DFT results

1. La2FeAlO6 (P4/mmm), under 6 GPa: rSCAN (remark: doubtful) largest spin moment on one atom 3.855 μB
2. titanium dioxide (Pnma): DFT-PBEsol (remark: doubtful) electron effective mass 2.11 m_e [experiment: TiO2 (anatase, I41/amd): electron mass 1 m_e (smallest effective mass, slightly oxygen-deficient)]